Calculated properties

CrTi2HfN4 in R3m, under 4 GPa by OFR2 => magnetic moment per atom 0.27 μB/atom